Calculated properties

compound; symmetry; system; theory; average displacement of first-nearest-neighbor atoms away from the defect site [Å]; maximum host-atom displacement Δr_max [Å]
FeRh4CuGa2; P4/mmm; neutral Rh vacancy, 32-atom cell; DFT-r2SCAN; -0.080; 0.129
LuNbN2; P63/mmc, No. 194; neutral V_Lu, 32-atom supercell; DFT-r2SCAN; 0.092; 0.098
CaAu4Ag2; I4/mmm; neutral Au vacancy, 28-atom cell; DFT-r2SCAN; -0.041; 0.126
NbIrNi4; F-43m, No. 216; neutral Nb_Ir, 24-atom supercell; DFT-PBEsol; 0.014; 0.124